non-polar orthorhombic (Pbcn) HfO2 with uncompensated vacancies on 3.12% of the O sites, pseudomorphic to the polar phase's (001) plane biaxially strained by 0%, adopting its own minimum-energy orientation, Hf<sub>32</sub>O<sub>62</sub> cell / HSE06 on r2SCAN+rVV10 geometries (remark: not checked against measurements) / ΔE<sub>HOMO</sub> relative to the polar Pca2_1 film, aligned at the anions 0.16 eV / conduction-band offset relative to the polar Pca21 film (anion-aligned) -0.05 eV
the gas-phase reaction Al(iPr-amd)(CH3)2 → Al(CH3)3 + CH3CH(CH3)NCNCH(CH3)CH3, iPr-amd: N,N'-diisopropylacetamidinate / r2SCAN+rVV10//PBE0-D3(BJ) (remark: not checked against measurements) / ΔH<sub>r</sub>(T = 298 K) 266.3 kJ/mol
the reaction Ta(CH3)3Cl* + AlH(CH3)2Cl* → Ta(CH3)4Cl* + AlH(CH3)Cl* on Al-terminated Al3Ta(110) / harmonic transition-state theory on RPBE//rev-vdW-DF2 (remark: close to its periodic image, so may depend on the cell's size) / log10 of the forward reaction rate per site in s⁻¹ at unit coverages and 200 °C -14.2 / log10 of the forward reaction rate per site in s⁻¹ at unit coverages and 300 °C -9.8 / log10 of the forward reaction rate per site in s⁻¹ at unit coverages and 400 °C -6.7 / log10 of the reverse rate constant in s⁻¹ at 300 °C, per site at unit coverages 1.3
Ag (space group Fm-3m), Ti on Ag's site / DFT (r2SCAN) (remark: the same calculation in PBEsol missed its lab check) / principal value of the isotropic elastic dipole tensor, P (positive = expansive) 0.3 eV
yttrium-doped HfO<sub>2</sub>, monoclinic P21/c polymorph, 18.8% cation-site substitution, 4.69% of O sites vacant as compensation, zero external stress, random alloy modelled by one Hf<sub>26</sub>Y<sub>6</sub>O<sub>61</sub> SQS / r2SCAN+rVV10 / Q<sub>Bader</sub>(Y), mean 2.24 e / Q<sub>Bader</sub>(Hf), mean 2.71 e / Q<sub>Bader</sub>(O), mean -1.37 e
CH<sub>3</sub>O overlayer on NiSi(010) (mixed Ni/Si termination, b < a < c), slab area 1.16 × 10⁻¹⁴ cm² per cell / rev-vdW-DF2 (remark: not checked against measurements) / integral formation energy per adsorbate at 0.9 nm⁻² coverage, vs. CH<sub>4</sub>(g), H<sub>2</sub>O(g) and H<sub>2</sub>(g) -0.18 eV / integral formation energy per adsorbate at 1.7 nm⁻² coverage, vs. CH<sub>4</sub>(g), H<sub>2</sub>O(g) and H<sub>2</sub>(g) -0.18 eV / integral formation energy per adsorbate at 3.5 nm⁻² coverage, vs. CH<sub>4</sub>(g), H<sub>2</sub>O(g) and H<sub>2</sub>(g) -0.18 eV / integral formation energy per adsorbate at 5.2 nm⁻² coverage, vs. CH<sub>4</sub>(g), H<sub>2</sub>O(g) and H<sub>2</sub>(g) -0.18 eV / integral formation energy per adsorbate at 6.9 nm⁻² coverage, vs. CH<sub>4</sub>(g), H<sub>2</sub>O(g) and H<sub>2</sub>(g) -0.13 eV
two-atom system of uncharged Nb and Ba in free space, lowest electronic state found, relative to the separated-atom limit / scalar-relativistic PBE0 (remark: not checked against measurements) / interaction potential at an internuclear distance of 2.4 Å -0.744 eV / interaction potential at an internuclear distance of 2.6 Å -1.219 eV
decomposition of surface-bound BNB to surface-bound BN and boron adatom on Ru(0001) / r2SCAN+rVV10//rev-vdW-DF2 (remark: not checked against measurements) / ΔE<sub>r</sub> (each adsorbed species calculated separately) 0.53 eV
gas-phase negative ion formation via e⁻ + HOI → IO⁻ + H / B2GP-PLYP-D3(BJ)//ωB97X-D3(BJ) (remark: not checked against measurements) / thermodynamic threshold (T = 0 K) 1.72 eV
gas-phase reaction [InMe2(OiPr)]2 → 2 InMe2(OiPr) / ωB97M(2)//PBE0-D3(BJ) (remark: not checked against measurements) / heat of dissociation at 298 K 215.9 kJ/mol
Li/Si co-substituted wurtzite AlN with cation-site fractions of 8.33% Li and 16.7% Si, unstressed single-domain crystal, disorder represented by a single Al<sub>36</sub>Si<sub>8</sub>Li<sub>4</sub>N<sub>48</sub> quasirandom cell / DFT (LDA) (remark: not checked against measurements) / C11 371 GPa / C12 130 GPa / C13 103 GPa / C33 356 GPa / C44 110 GPa
LiNbO<sub>3</sub> (space group R3c), LiNbO<sub>3</sub>-type, (11-20)[1-100] shear, other stress components relaxed / DFT (r2SCAN) / relative change in shear-plane spacing at 1.4% shear strain 0.0 % / relative change in shear-plane spacing at 3.5% shear strain 0.1 % / relative change in shear-plane spacing at 7% shear strain 0.5 % / relative change in shear-plane spacing at 10.5% shear strain 1.1 % / relative change in shear-plane spacing at 14% shear strain 1.9 % / relative change in shear-plane spacing at 15.8% shear strain 2.3 %
a vacancy of S in free-standing monolayer WSSe (Janus 2H) / dielectric-dependent range-separated hybrid r2SCAN (remark: a charge is only barely stable) / equilibrium charge state at midgap 0.00 e / upper limit of the stable charge-state range 1 e / lower end of the range of stable charges -1 e
the aqueous cleavage of the Ge-O bond of GeCl3-OGeH3 (a cluster model of GeO2) by OH⁻, 3 further explicit waters, etchant at 1 mol/L, associative path / ωB97M-V/C-PCM//B3LYP-D4 (remark: this method missed its lab check) / Gibbs free energy change for forming the third intermediate (adduct) from the isolated reactants at 25 °C -78.5 kJ/mol / fourth transition-state free energy with respect to infinitely separated reactants (germanium–oxygen bond cleavage, 25 °C) -59.4 kJ/mol / G(product complex) − G(separated reactants) at 25 °C -76.4 kJ/mol
the (101)[010] symmetric tilt grain boundary in rutile TiO2 / DFT (r2SCAN) (remark: from thin grains and few k-points, so it can be tenths of an eV off; may depend on the cell's size; a lower structure may exist) / calculated gap energy E<sub>g</sub> 2.35 eV
dried non-crystalline SiO<sub>2</sub> featuring exposed, strained Si sites and free OH groups at an areal density of 1.4 nm⁻², Mo(CO)6 adsorbed, 1.45 nm² of surface per supercell / transition-state theory on optB88-vdW//r2SCAN+rVV10 (remark: not checked against measurements; one patch of a glass that a learned potential made; the slab has a lower form) / Arrhenius activation energy of molecular desorption at 250 °C 0.72 eV / common logarithm of k<sub>des</sub> in s⁻¹ for the molecularly adsorbed species leaving intact at 150 °C 8.5 / common logarithm of k<sub>des</sub> in s⁻¹ for the molecularly adsorbed species leaving intact at 250 °C 10.2 / common logarithm of k<sub>des</sub> in s⁻¹ for the molecularly adsorbed species leaving intact at 350 °C 11.3 / common logarithm of k<sub>des</sub> in s⁻¹ for the molecularly adsorbed species leaving intact at 450 °C 12.1
Tm-doped polar orthorhombic Hf<sub>0.5</sub>Zr<sub>0.5</sub>O<sub>2</sub> (Pca2₁) with Tm on 18.8% of cation sites and charge-compensating vacancies on 4.69% of O sites, zero external stress, random alloy modelled by one Hf<sub>13</sub>Zr<sub>13</sub>Tm<sub>6</sub>O<sub>61</sub> SQS / DFT (r2SCAN) (remark: not checked against measurements; the polar phase is strongly distorted) / a lattice parameter 5.259 Å / unit-cell parameter b 5.100 Å / cell parameter c 5.143 Å
gaseous NiF(dmamp)⁻, anion of: (1-dimethylamino-2-methyl-2-propoxo)fluoronickel / ωB97M-V//ωB97X-D3(BJ) / 2S+1 (ground state) 2
P42/nmc tetragonal ZrO<sub>2</sub>, Tm on 18.8% of cation sites, compensating O vacancies on 4.69% of O sites, zero external stress, random alloy modelled by one Zr<sub>26</sub>Tm<sub>6</sub>O<sub>61</sub> SQS / DFT-PBEsol (remark: the same calculation in r2SCAN+rVV10 missed its lab check; nearer to cubic than to tetragonal) / one third of the trace of the static dielectric tensor at fixed strain 35.0 / ε<sub>min</sub>^S (static, smallest principal value) 32.4 / middle principal static relative permittivity at fixed strain 35.2 / highest principal component of the static clamped-strain permittivity 37.2
the gas-phase dissociative ionization e⁻ + InMe(CF3) → In(CF3)⁺ + CH3 + 2 e⁻ / B2GP-PLYP-D3(BJ)//ωB97X-D3(BJ) (remark: not checked against measurements) / thermodynamic threshold (T = 0 K) 8.86 eV
SiHCl<sub>3</sub> on unpassivated TiN(100), molecular adsorption, coverage 0.86 nm⁻² / r2SCAN+rVV10 (remark: at best metastable, as a reacted form is lower in r2SCAN+rVV10) / net atoms-in-molecules (Bader) charge on the adsorbate -0.06 e / work function change upon adsorption 0.76 eV
diamond cubic Si (space group Fd-3m), interstitial N atom, charge -1, C2 symmetry, local vibrational mode: the 2nd highest of 2 / RPBE at r2SCAN's lattice / harmonic vibrational frequency (64-site supercell, single k-point) 660 cm⁻¹
VSi<sub>2</sub> (space group P6<sub>2</sub>22), interstitial H atom, another low-energy site, H coordinated by 2 V and 2 Si, 1.62 Å from the closest ideal Si lattice site / PBEsol on rescaled r2SCAN geometries (remark: not checked against measurements) / E − E<sub>ref</sub> (no ZPE, ref. = most stable site in r2SCAN, with H adjacent to 2 V + 2 Si) 0.18 eV
amorphous Ga-Zn oxide (Ga:Zn = 1:5), O atom (bonded to 1 Ga and 3 Zn; 3.64 Å from the defect) at interstitial H (charge -1; as H on metal; nearest metals Zn at 1.7 Å, Zn at 2.0 Å, Zn at 2.2 Å, Zn at 3.0 Å and Ga at 3.2 Å) / DFT (r2SCAN) (remark: such values missed their lab check; a learned potential made the glass; usually not the lowest form at this charge) / oxygen-17 quadrupolar coupling C_Q 2.88 MHz / η (EFG) 0.70